Q: What does r2SCAN+rVV10 give for HgZnSiS4 (space group I-4, no. 82)?
A: The volumetric mass density is 4.51 g cm⁻³, the decomposition energy ΔEd (compound minus competing phases) is 6 meV/atom and the cohesive energy is 3.46 eV/atom.

Q: What does r2SCAN meta-GGA give for DyCu3Mn4O12 (space group Im-3) (remark: 4f moments left out)?
A: The largest atomic magnetic moment is 2.70 μ_B, the volume magnetization μ0M is 0.62 T and the absolute value of the spin polarization at EF is 100 %.

Q: What does r2SCAN meta-GGA give for EuNi3Cu2 (space group P6/mmm, no. 191)?
A: The volumetric mass density is 8.92 g cm⁻³, the decomposition energy ΔEd (compound minus competing phases) is 15 meV/atom, the cohesive energy is 4.10 eV/atom and the Fermi-level density of states is 1.08 per eV per atom.

Task: estimate the HSEsol result for Cs2Pt3Se5 (space group R-3m).
Answer: formation energy per atom -0.76 eV/atom